Computed values

the CHOH adsorbate on Rh(211) precovered with ethylcyclopentadienyl at an areal density of 1.7 nm⁻² (slab cell with a surface area of 1.78 nm²) was studied in optB88-vdW//rev-vdW-DF2 (remark: the same calculation in rev-vdW-DF2 missed its lab check on clean surfaces), where its formation energy (against CH4(g), H2O(g) and H2(g)) equals 0.67 eV.

HCOO on CO-precovered Ir(111) (7.8 CO/nm²) (slab cell with a surface area of 1.03 nm²) was studied in rev-vdW-DF2 (remark: this method missed its lab check on clean surfaces), where its formation energy (against H2O(g), CH4(g) and H2(g)) equals 1.32 eV and its change in adsorption energy from the clean surface (positive if weaker) equals 0.21 eV.

NiCl* on Al/Ni-terminated NiAl(110) precovered with 3.2 CH3CH(CH2)CH3/nm² (slab cell with a surface area of 0.94 nm²) was studied in rev-vdW-DF2 (remark: this method missed its lab check on clean surfaces), where its formation energy (against Ni(s), HCl(g) and H2(g)) equals -0.69 eV and its change in adsorption energy from the clean surface (positive if weaker) equals -0.20 eV.

AlBrI3 on aluminum-terminated D0₂₃-structured ZrAl3(110) was studied in optB88-vdW//rev-vdW-DF2 (remark: the same calculation in rev-vdW-DF2 missed its lab check; some starts fell apart, so it may be short-lived), where its formation energy (against Al(s), HBr(g), HI(g) and H2(g)) equals -6.39 eV.

NH2NH on CO-precovered Mo(110) (7.1 CO/nm²) (slab cell with a surface area of 1.12 nm²) was studied in rev-vdW-DF2 (remark: this method missed its lab check on clean surfaces), where its formation energy (against NH3(g) and H2(g)) equals -0.61 eV and its change in adsorption energy from the clean surface (positive if weaker) equals -0.23 eV.